Computed values

AuCu$_{2}$Sn$_{4}$, (0001)-oriented slab, about 9 Å thick (on the ordered crystal's own axes), with Pb for the outermost Sn by HSEsol -> work function φ 3.96 eV
TiNbWAl (F-43m), (110) surface, 4.5 Å film by GGA-PBEsol -> work function φ 4.28 eV
CaIrGaAl (C2/m, #12), (001) facet, 7.1 Å film by GGA-PBEsol -> work function φ 4.00 eV
Au$_{2}$Ag$_{3}$In$_{2}$ (C2/m, #12), (100) facet, 9.6 Å film by HSE (remark: doubtful) -> work function φ 4.14 eV